Computed values

[r2SCAN+D3(BJ)-ATM] AlSiCN (#156), vanadium replacing Si, 1 out of 18 (remark: doubtful: it includes the strain energy of another functional's geometry): ΔE_sub = 2.1 eV
[r2SCAN0] ordered Sc0.5Al0.5N (#115): calculated E_gap = 4.3 eV
[N12] Zn5S2SeTe2(11-20) surface (#160), 4.0 Å thick: electron affinity = 2.7 eV
[r2SCAN] CsKS(100) surface (#129), 10.1 Å thick: IP = 3.0 eV
[r2SCAN+rVV10] Mg2Ni3As (#166), Cu replacing Ni (CuNi), 1 out of 12: ΔE_sub = 0.5 eV
[PBEsol] NbPd2(110) surface (#139), 7.1 Å thick: surface formation energy = 1.9 J/m^2
[HISS] Pd8AuIn2 (C2/m), (110) surface, 7.7 Å film: calculated E_gap = 0.0 eV
[PBEsol] V5RuGe2 (#115), Pd replacing Ru (Pd_Ru), 1 out of 4: D(E) averaged from about 0.4 eV below to about 0.4 eV above E_F = 0.667 states/eV per atom
[PET-OMat-S (machine-learned potential)] PtNi2Ga (I-4m2): volume per atom = 13 Å^3/atom
[PBEsol+DMFT] MnAl (Pm-3m), Sn substituting for Mn, 1 in 16: highest long-lived on-site d-electron moment in the paramagnetic (PM) phase = 2.784 μB, max. d-shell μ_inst = 3.103 μB
[PBEsol] CrNi2 (#139), neutral Cr-site vacancy (VCr), Ni-rich environment, 27 atoms per supercell: energy of formation = 2.0 eV
[r2SCAN] CdI2, neutral Cd vacancy in a sheet, 36-atom cell: electron affinity = 6.7 eV
[vdW-DF3-opt1] Ge4C (R-3m): D(E) averaged from about 0.4 eV below to about 0.4 eV above E_F = 0.141 states/eV per atom
[rVV10] PbAt2 (#166), 2D sheet, 2 monolayers: cleaving energy = 0.3 J/m^2
[LDA] Ru4IrCo9 (#156): E_form = 0.1 eV per atom
[HSEsol] Y2PtAg(110) surface (#123), 5.0 Å thick (remark: doubtful): D(E) averaged from about 0.2 eV below to about 0.2 eV above E_F = 0.740 states/eV per atom
[HSE06] ordered Mg0.5Cd0.5S(11-20) surface (#160), 4.1 Å thick: mean nearest-neighbour distance = 2.397 Å, geometric slab thickness excluding atomic radii = 2.496 Å, shortest interatomic distance = 2.358 Å
[rev-vdW-DF2] Hf2Ti2GeSi7 (#5), As replacing Ge (AsGe), 1 out of 4: D(E) averaged from about 0.4 eV below to about 0.4 eV above E_F = 0.328 states/eV per atom
[r2SCAN] ordered Sc2S0.5Se2.5 (#12), P replacing Se (PSe) (site 1 of 3), 1 out of 15: ΔE_sub = 2.0 eV
[HSE06] Nb2WMo8 (C2/m), (100) surface, 7.8 Å film: D(E) averaged from about 0.2 eV below to about 0.2 eV above E_F = 0.741 states/eV per atom
[PBEsol] YTaCo4B4 (#123), neutral Y antisite on the Co site (YCo), cell size N_atoms = 40: D(E) averaged from about 0.4 eV below to about 0.4 eV above E_F = 0.595 states/eV per atom
[LDA] Rb2AgAuH6(100) surface (#139), 5.8 Å thick: electron affinity = 2.1 eV
[r2SCAN+SOC] CaLaPd5P2 (#123), Ba replacing Ca (BaCa), 1 out of 4: D(E) averaged from about 0.4 eV below to about 0.4 eV above E_F = 0.257 states/eV per atom
[PBEsol] Sc6GeS5(010) surface (#12), 5.5 Å thick (remark: doubtful): electron work function = 2.9 eV
[r2SCAN+D3(BJ)] BiTe2 (#12), 2D sheet, 2 monolayers (remark: doubtful): electron affinity = 3.9 eV
[WC] RhCuSe4 (#10), Mn replacing Cu (MnCu), 1 out of 4 (remark: doubtful: it includes the strain energy of another functional's geometry): ΔE_sub = -0.9 eV
[WC] NaLi2AcP2 (#164), Sr replacing Ac (SrAc), dopant: Sr, 11.1%: calculated max. energy gap near E_F = 0.878 eV, calculated occupied-unoccupied gap = 0.000 eV
[PBEsol] Fe6SiGe2 (#157): D(E) averaged from about 0.4 eV below to about 0.4 eV above E_F = 0.740 states/eV per atom, spin polarisation of the electronic states near the Fermi level = -59.74 %, largest local spin magnetic moment μ_spin = 2.308 μB
[r2SCAN] Sc2Ti2CBi2, (001) thin film, ≈15-Å-thick layer with the outermost Sc substituted by Hf, indices in the ordered crystal's lattice basis: D(E) averaged from about 0.2 eV below to about 0.2 eV above E_F = 0.632 states/eV per atom
[DD-PBE0] Mg3BN3 (magnesium boronitride) (#176), neutral interstitial B (B_i), cell size N_atoms = 28: calculated max. energy gap near E_F = 1.294 eV, calculated occupied-unoccupied gap = 1.294 eV, M_tot per cell = 1 μB, largest local spin magnetic moment μ_spin = 0.284 μB
[PBEsol+DMFT] Hf2CrN3(001) surface (#71), 9.2 Å thick: highest long-lived on-site d-electron moment in the paramagnetic (PM) phase = 2.734 μB, max. d-shell μ_inst = 3.050 μB
[PBEsol] IrGe2 (#225), Si replacing Ge (SiGe), 1 out of 16: ΔE_sub = -0.4 eV